DFT results

compound  symmetry  case  functional  remark  formation energy [eV]
TiSn3S6Se2  R-3m  neutral Se-on-Sn antisite, 24-atom cell, from the pure elements  LDA  doubtful: it includes the strain energy of another functional's geometry  1.61
CaPS3  -  neutral S antisite on the P site (S_P) in a sheet, 40-atom cell, from the pure elements  r2SCAN  -  3.25